{"compound": "Mn3 P1", "space_group": "I-4", "method": "r²SCAN", "K0 [GPa]": 78}
{"compound": "Cu1 Fe1 Hf4 P2", "space_group": "Pm", "method": "r²SCAN", "heat of formation [eV per atom]": -0.82}